Calculated properties

[a mean-field microkinetic model on r2SCAN+rVV10//rev-vdW-DF2 (worse than guessing on published processes)] thermal ALD Ru on Ru(0001) (precursor Ru(C6H6)(CHD), reactant CH3OH), doses: 10 Pa for 2 s then 100 Pa for 10 s, with 5 s purges, chd: 1,3-cyclohexadiene (remark: this model missed its lab check; the model has no sink for the precursor's carbon, so any that stays limits growth; no growth of Ru, with solid C favoured; that may be false, as this functional puts deposition too far uphill; not yet steady): net Ru growth per cycle (200 °C) = 0.00 atoms/nm²
[rev-vdW-DF2//r2SCAN+rVV10] amorphous InGaZnO4 surface with an OH density of 6.9 nm⁻², etch step *Zn + *OH + HF(g) + NH3(g) → *Zn-F + H2O(g) + NH3(g) (HF turning OH into H2O, with NH3 as the proton's relay, with its F going to Zn), 1.16 nm² cell (remark: not checked against measurements; a higher saddle may lie on the way; one patch of a glass that a learned potential made; the product is barely a minimum; the saddle covers only a later part of the step; the saddle covers only part of the step; the surface is metastable, as it has a lower form): reverse barrier (from the adsorbed products) = 0.00 eV
[r²SCAN] In-Ga-Zn oxide (amorphous, 1:2:1 metal atomic ratio), O atom (bonded to 2 Ga and 1 Zn; to 2 Ga and 2 Zn without the defect; 1.51 Å from the defect) at interstitial H (charge -1; as a hydroxyl; nearest metals Ga at 2.2 Å, Zn at 2.4 Å, Zn at 2.5 Å, Ga at 2.5 Å and Zn at 2.6 Å) (remark: such values missed their lab check; a learned potential made the glass; metals trap two of the electrons, and in HSE06 such forms are almost never as stable as charge +1; includes a lasting rearrangement of the glass): quadrupole coupling C_Q of ¹⁷O = -4.49 MHz, field-gradient asymmetry η = 0.32
[HSE06 ΔSCF on r2SCAN+rVV10 geometries] amorphous SiO2 with 4.1 F per nm², C atom (in CF2; bonded to 2 F, and to O and Si of the surface) of reacted CF2 (inserted into a surface Si-O bond), coverage 0.69 per nm² (remark: its lab check passed, but had no case like this; one small patch, and a learned potential made the glass; the surface is metastable, as it has a lower form; other products may be lower): core-level C 1s binding energy (from the vacuum level of the adsorbate-free surface, calibrated to one measured line) = 296.91 eV